DFT results

When the reaction O-H* + ZnEt2 → O-ZnEt* + C2H6 (first ligand exchange) on GaN(0001), with OH on three in four of the top Ga atoms and H2O on the rest (1.05 nm² cell) is calculated with rev-vdW-DF2//r2SCAN+rVV10 (remark: r2SCAN+rVV10 missed its lab check on barriers; a higher saddle may lie on the way; other bonds change too; the polar slab has an unscreened field; the saddle covers only a later part of the step), the forward barrier from the beginning of the reaction path is 0.04 eV, the E_TS − E(separated reactants) is -2.09 eV and the max(E_j − E_i) over all states i and later states j of the reaction path, including the desorbed state is 0.21 eV. We ran HSE06-D3(BJ)//r2SCAN+rVV10 with a ωB97M-V cluster correction on the reaction Zn-O-H* + LaCp3 → Zn-O-La(C5H5)2* + CpH (next cycle's ligand exchange; following O-H* + ZnMe2 → O-ZnMe* + CH4 and then O-ZnMe* + H2O → O-Zn(OH)* + CH4; the grafted Zn is bonded to one O and one OH of the surface) on α-cristobalite SiO2(101) with 4.9 single silanols per nm² (1.63 nm² cell) (remark: r2SCAN+rVV10 missed its lab check on barriers; other bonds change too) and found that its transition-state energy above the adsorbed reactants is 0.56 eV, its barrier height measured from the separated reactants is -1.14 eV, its E_a,rev (from adsorbed products) is 0.80 eV and its overall barrier E_b (biggest climb from any state to a downstream state, up to and including desorption) is 0.76 eV.